First-principles data

HSEsol run on In₂ZrTe₃ (C2/m, monoclinic), (010) surface plane, slab thickness = 6.4 Å finished: ionisation energy = 4.71 eV
PBEsol run on PdPtGe (P6₃mc, hexagonal), neutral vacant Ge site (Va_Ge), supercell size: 36 atoms, reference: pure elements finished: defect formation enthalpy ΔH_f = 2.67 eV
HSE06 run on CoTeMoO6 (P21212), sheet, 1 layer (remark: not the ground state) finished: ionisation energy = 7.88 eV
PET-OMat-S (machine-learned potential) run on MnRu₂Al₅ (I4/mmm, tetragonal) finished: enthalpy of formation = -0.52 eV per atom
r²SCAN+rVV10 run on WCrFeAl (F-43m), Ga substituting for Al, 1 in 8 finished: total spin magnetic moment of the cell = 8.05 Bohr magnetons
HSE06 run on Ti₂NbCo₃ (Imma, orthorhombic) (remark: doubtful: it includes the strain energy of another functional's geometry) finished: enthalpy of formation = -0.06 eV per atom
PBEsol run on NbMo₂ (I4/mmm, tetragonal), (110) surface plane, slab thickness = 13.4 Å finished: DOS within ~0.2 eV of E_F = 0.659 states/eV per atom
r²SCAN+D3(BJ)+SOC run on Nb₂Ru₃Al (P4/mmm, tetragonal), (110) surface plane, slab thickness = 6.6 Å (remark: doubtful) finished: DOS within ~0.2 eV of E_F = 0.630 states/eV per atom
LC-ωPBE run on Sr2Zn2Sb2O (P63/mmc) finished: computed largest spacing between adjacent energy levels near the Fermi level = 5.259 eV, computed HOMO-LUMO gap = 5.259 eV
PET-MAD-S 1.6 (machine-learned potential) run on Sr₆LiMgPd₆ (C2/m, monoclinic) finished: Hill shear modulus = 19.76 GPa, Young's modulus E in the Hill approximation = 51.95 GPa, maximum zone-centre vibrational frequency of the computational cell = 352.4 1/cm, ΔE_mix vs. Cmcm Sr₃MgPd₃ and Cmcm Sr₃LiPd₃ = 0.549 meV per atom, ν_VRH = 0.315, isotropic aggregate V_P = 3.637 km s⁻¹
HSE06 run on MnGa₄ (R3̄m, rhombohedral), Ti-on-Ga substitution (Ti_Ga), 1/24 substitution finished: DOS within ~0.4 eV of E_F = 0.231 states/eV per atom, spin polarization near the Fermi level = 2.15 %, total spin magnetic moment of the cell = 1.74 Bohr magnetons, highest spin moment of any atom = 2.687 Bohr magnetons
PBEsol run on FeCoNi2 (Pm) (remark: doubtful: it relaxed to a cell whose proportions differ from the given one's by over 8%) finished: V/N = 10.6 Å³/atom
LDA run on Ag9Cu (P4/m), (110) surface, 9.0 Å film (remark: doubtful: it includes the strain energy of another functional's geometry) finished: surface energy σ = 1.66 J/m2
HSE06 run on Mn₃Co₇ (P4/mmm, tetragonal), (101) surface plane, slab thickness = 9.6 Å (remark: not the ground state; doubtful) finished: work function = 4.14 eV
r2SCAN run on Cd6S2Se3Te (P31m), neutral S-on-Se antisite, 36-atom cell finished: average outward displacement of the defect's nearest neighbors = -0.085 angstrom, max. displacement of host atoms = 0.098 angstrom
PBEsol run on Sr₃SSe₂ (P3̄m1, trigonal), (112̄0) surface plane, slab thickness = 6.5 Å finished: computed bandgap = 1.21 eV